Simulation summary

SnGeO4 in I41md, holes | r2SCAN + SOC | S at carrier concentration 1e+18 cm⁻³ and T = 300 K 542 μV/K | S at carrier concentration 1e+19 cm⁻³ and T = 300 K 346 μV/K | S at carrier concentration 1e+20 cm⁻³ and T = 300 K 163 μV/K | S at carrier concentration 1e+21 cm⁻³ and T = 300 K 50 μV/K
AgLaSeS in R3̄m, electrons in the conduction band | HSE06 + SOC | S at carrier concentration 1e+18 cm⁻³ and T = 300 K -405 μV/K | S at carrier concentration 1e+19 cm⁻³ and T = 300 K -216 μV/K | S at carrier concentration 1e+20 cm⁻³ and T = 300 K -80 μV/K | S at carrier concentration 1e+21 cm⁻³ and T = 300 K -46 μV/K